[GGA-PBE] hexagonal MgCd2Se3 (10-10) (space group No. 186), 3.8 Å thick film: surface energy γ = 0.24 J/m²
[PET-MAD-S 1.6 (machine-learned potential)] AgCuAl (space group Imm2), (100) surface, 7.6 Å film (remark: doubtful): surface energy γ = 1.50 J/m²
[GGA-PBE] 2H-GaCuO2 (10-10), 10.5 Å thick film: surface energy γ = 0.64 J/m²
[GGA-PBE] Ga3SbAs2 (space group P3m1), (11-20) surface, 4.2 Å film: surface energy γ = 0.38 J/m²
[rVV10] HfO2 (space group Pca21), (100) surface, 10.4 Å film (remark: doubtful: it includes the strain energy of another functional's geometry): surface energy γ = 1.60 J/m²
[MACE-MPA-0 (machine-learned potential)] trigonal Y3C2I (11-20) (space group No. 164), 3.7 Å thick film: surface energy γ = 0.87 J/m²
[PBE+D3(BJ)] CuPt-ordered Ga2PAs (11-20) (space group No. 160), 5.9 Å thick film: surface energy γ = 0.93 J/m²
[r²SCAN+rVV10] Ru2PtNi2Al5 (space group P4/mmm), (110) surface, 4.3 Å film (remark: doubtful: it includes the strain energy of another functional's geometry): surface energy γ = 2.20 J/m²
[GGA-PBEsol] orthorhombic PtPd3Ni2Si3 (010) (space group No. 38), 15.8 Å thick film: surface energy γ = 2.14 J/m²
[GGA-PBEsol] monoclinic WAs2 (100) (space group No. 12), 12.0 Å thick film (remark: doubtful: it includes the strain energy of another functional's geometry): surface energy γ = 1.35 J/m²
[r²SCAN] tetragonal Bi2O2Se (101) (space group No. 139), 3.7 Å thick film (remark: doubtful: it includes the strain energy of another functional's geometry): surface energy γ = 0.41 J/m²
[GGA-PBEsol] NiAs-type MgTe (space group P63/mmc), (10-10) surface, 10.9 Å film: surface energy γ = 0.51 J/m²
[PET-MAD-S 1.6 (machine-learned potential)] delta-WN (space group P-6m2), (11-20) surface, 7.2 Å film: surface energy γ = 1.97 J/m²
[GGA-PBE] trigonal In2AlP3 (11-20) (space group No. 156), 6.2 Å thick film: surface energy γ = 0.69 J/m²
[DFT-LDA] CSi7 (space group R3m), (11-20) surface, 5.5 Å film (remark: doubtful: it includes the strain energy of another functional's geometry): surface energy γ = 1.24 J/m²
[WC] tetragonal Mg2Ag (001) (space group No. 139), 15.1 Å thick film (remark: doubtful: it includes the strain energy of another functional's geometry): surface energy γ = 0.75 J/m²
[PET-OMat-S (machine-learned potential)] orthorhombic Hg2ZnTe3 (010) (space group No. 44), 13.8 Å thick film: surface energy γ = 0.11 J/m²
[MACE-MPA-0 (machine-learned potential)] rhombohedral InGaAl3As5 (11-20) (space group No. 160), 6.2 Å thick film: surface energy γ = 0.57 J/m²
[GGA-PBEsol] SiC (space group P63/mmc), (10-10) surface, 12.4 Å film: surface energy γ = 3.29 J/m²; vs lab value: SiC (phase not stated): mean surface energy 2.8 J/m² (ceramic)
[GGA-PBE] BaYbPBr (space group R3m), (11-20) surface, 6.7 Å film: surface energy γ = 0.62 J/m²
[GGA-PBE] cubic Li2AgPd (110) (space group No. 225), 8.4 Å thick film (remark: doubtful: it includes the strain energy of another functional's geometry): surface energy γ = 0.87 J/m²
[r²SCAN] rhombohedral Hg5SSe2Te2 (11-20) (space group No. 160), 8.8 Å thick film (remark: doubtful: it includes the strain energy of another functional's geometry): surface energy γ = 0.11 J/m²
[PET-OMAD-S (machine-learned potential)] rhombohedral PbSnSSe (11-20) (space group No. 160), 4.2 Å thick film: surface energy γ = 0.23 J/m²
[PBE+D3(BJ)] trigonal CsKBr2 (11-20) (space group No. 164), 4.7 Å thick film (remark: doubtful: it includes the strain energy of another functional's geometry): surface energy γ = 0.24 J/m²